DFT results

r²SCAN+rVV10 run on zirconium hafnium silicon oxide glass (Hf/(Zr+Hf+Si) = 0.32, Si/(Zr+Hf+Si) = 0.26) (remark: a learned potential made the glass) finished: density = 5.87 g/cm3
r²SCAN+rVV10 run on AlGePSiOx glass (Al:Ge:P:Si = 65:22:8:5) (remark: a learned potential made the glass) finished: density = 3.386 g/cm3, E-modulus = 118.825 GPa, mean cation coordination number = 4.532, average nearest-neighbor bond length = 1.782 Å, formation energy = -2.761 eV per atom
r²SCAN+rVV10 run on InAlZrOx glass (In:Al:Zr = 57:30:13) (remark: a learned potential made the glass) finished: density = 5.71 g/cm3
r²SCAN+rVV10 run on BCaAlSiOx glass (B:Ca:Al:Si = 46:23:19:12) (remark: a learned potential made the glass) finished: density = 2.513 g/cm3, E-modulus = 61.498 GPa, mean cation coordination number = 4.189, average nearest-neighbor bond length = 1.847 Å, formation energy = -2.940 eV per atom
r2SCAN meta-GGA run on MnB glass (atomic ratio Mn:B = 75:25) (remark: a learned potential made the glass) finished: density = 6.172 g/cm3, average CN = 11.95, average nearest-neighbor bond length = 2.542 Å, formation energy = 0.038 eV per atom
r²SCAN+rVV10 run on amorphous Ta77Al23 oxide (remark: a learned potential made the glass) finished: density = 6.70 g/cm3
r²SCAN+rVV10 run on Sb–Se glass (22 at.% Sb and 78 at.% Se) (remark: a learned potential made the glass) finished: density = 4.80 g/cm3
r²SCAN+rVV10 run on amorphous Al37Zr32Ge31 oxide (remark: a learned potential made the glass) finished: density = 4.272 g/cm3, E-modulus = 102.174 GPa, mean cation coordination number = 5.090, average nearest-neighbor bond length = 1.932 Å, formation energy = -2.848 eV per atom